Simulation summary

Si DB backed by three O atoms near the Si0.75Ge0.25(110)/SiO2 interface, Si0.75Ge0.25 strained to Si, 4.3 Å into the amorphous SiO2 from interface 2, total charge 0, reaction: Si-H + H2O → Si-OH + H2
functional: r2SCAN + harmonic transition-state theory
remark: one path at one site in one model; may include a change elsewhere in the stack; only H's modes are counted; no tunnelling; not checked against measurements
kinetic isotope effect on the forward rate, hydrogen over deuterium (at 125 °C): 4.7
kinetic isotope effect on the forward rate, hydrogen over deuterium (at 400 °C): 2.7
kinetic isotope effect on the reverse rate, hydrogen over deuterium (at 125 °C): 1.7
kinetic isotope effect on the reverse rate, hydrogen over deuterium (at 400 °C): 1.8